We ran GGA-PBEsol on orthorhombic TiRu6Si5 [Cmmm] (remark: without LO-TO splitting) and found that its highest Γ-point phonon frequency is 460 cm-1.

When Zr3VS8 [R-3m] is calculated with rVV10 (remark: without LO-TO splitting), the highest Γ-point phonon frequency is 323 cm-1.

We ran SevenNet-l3i5 (machine-learned potential) on tetragonal MnFeHfSi2 [I-4m2] (remark: without LO-TO splitting) and found that its highest Γ-point phonon frequency is 456 cm-1.

When monoclinic Au4Ag5In [C2/m] is calculated with SevenNet-l3i5 (machine-learned potential) (remark: without LO-TO splitting), the highest Γ-point phonon frequency is 146 cm-1.

When hexagonal Ni2PTe2 [P63/mmc] is calculated with rVV10 (remark: without LO-TO splitting), the highest Γ-point phonon frequency is 279 cm-1.

When cubic PtPdCu2 [Fm-3m] is calculated with PET-OMat-S (machine-learned potential) (remark: without LO-TO splitting), the highest Γ-point phonon frequency is 206 cm-1.

We ran GGA-PBEsol on hexagonal ordered YTe0.5S0.5 [P63/mmc] (remark: without LO-TO splitting) and found that its highest Γ-point phonon frequency is 323 cm-1.

When PbAl2TiO6 [C2/c] is calculated with MACE-MPA-0 (machine-learned potential) (remark: without LO-TO splitting), the highest Γ-point phonon frequency is 790 cm-1.

We ran GGA-PBEsol on rhombohedral MgSnP [R-3m] (remark: without LO-TO splitting) and found that its highest Γ-point phonon frequency is 350 cm-1.

When Ba3Al2Ge2 [Immm] is calculated with SevenNet-0 (machine-learned potential) (remark: without LO-TO splitting), the highest Γ-point phonon frequency is 290 cm-1.

We ran PET-OMAD-S (machine-learned potential) on C14 Mg2Lu [P63/mmc] (remark: without LO-TO splitting) and found that its highest Γ-point phonon frequency is 339 cm-1.

When orthorhombic K2AuCoO4 [Amm2] is calculated with SevenNet-0+D3(BJ) (machine-learned potential) (remark: without LO-TO splitting), the highest Γ-point phonon frequency is 578 cm-1.

When Sc2TiZn6 [P6/mmm] is calculated with GGA-PBEsol (remark: without LO-TO splitting), the highest Γ-point phonon frequency is 251 cm-1.

When tetragonal BaFeRhAs2 [I-4m2] is calculated with GGA-PBEsol (remark: without LO-TO splitting), the highest Γ-point phonon frequency is 291 cm-1.

When hexagonal NbMoN2 [P63/mmc] is calculated with PET-MAD-S 1.6 (machine-learned potential) (remark: without LO-TO splitting), the highest Γ-point phonon frequency is 632 cm-1.

We ran GGA-PBEsol on orthorhombic Mn2Fe2Co3 [Imm2] (remark: doubtful; without LO-TO splitting) and found that its highest Γ-point phonon frequency is 264 cm-1.

We ran PET-MAD-S 1.6 (machine-learned potential) on rhombohedral SrMg2Zn2In2 [R-3m] (remark: without LO-TO splitting) and found that its highest Γ-point phonon frequency is 222 cm-1.

We ran MACE-MPA-0 (machine-learned potential) on orthorhombic Cu2GeSe2Te [Imm2] (remark: without LO-TO splitting) and found that its highest Γ-point phonon frequency is 229 cm-1.

We ran GGA-PBEsol on YFeGe2 [R-3m] (remark: not the ground state; without LO-TO splitting) and found that its highest Γ-point phonon frequency is 269 cm-1.

We ran GGA-PBEsol on CsLiMgS2 [I-4m2] (remark: without LO-TO splitting) and found that its highest Γ-point phonon frequency is 397 cm-1.

We ran GGA-PBEsol on tetragonal Sr2Ca2SbBiO [I4mm] (remark: without LO-TO splitting) and found that its highest Γ-point phonon frequency is 287 cm-1.

We ran GGA-PBEsol on AgCd2GaSe4 [I-42m] (remark: without LO-TO splitting) and found that its highest Γ-point phonon frequency is 234 cm-1.

We ran GGA-PBEsol on hexagonal Rb2NaP [P63/mmc] (remark: without LO-TO splitting) and found that its highest Γ-point phonon frequency is 169 cm-1.

We ran MACE-MPA-0 (machine-learned potential) on Ga2AlAs3 [Cc] (remark: without LO-TO splitting) and found that its highest Γ-point phonon frequency is 325 cm-1.

We ran PET-OMAD-S (machine-learned potential) on orthorhombic LaAlGe2 [Cmcm] (remark: without LO-TO splitting) and found that its highest Γ-point phonon frequency is 322 cm-1.

When orthorhombic La3SnSb2 [Immm] is calculated with PET-MAD-S 1.6 (machine-learned potential) (remark: without LO-TO splitting), the highest Γ-point phonon frequency is 122 cm-1.

When trigonal GdLa2O3 [P-3m1] is calculated with r²SCAN (remark: without LO-TO splitting), the highest Γ-point phonon frequency is 362 cm-1.

When orthorhombic SrNi5P2 [Immm] is calculated with PET-OMat-S (machine-learned potential) (remark: without LO-TO splitting), the highest Γ-point phonon frequency is 394 cm-1.

When Zn6S5Te [C2] is calculated with Stillinger-Weber (force field) (remark: without LO-TO splitting), the highest Γ-point phonon frequency is 456 cm-1.

We ran GGA-PBEsol on monoclinic InAl5As6 [C2] (remark: without LO-TO splitting) and found that its highest Γ-point phonon frequency is 369 cm-1.

When rhombohedral FeCo2Ni4 [R3m] is calculated with r²SCAN (remark: without LO-TO splitting), the highest Γ-point phonon frequency is 298 cm-1.

When tetragonal Ca2PtAu [P4/mmm] is calculated with GGA-PBEsol (remark: without LO-TO splitting), the highest Γ-point phonon frequency is 246 cm-1.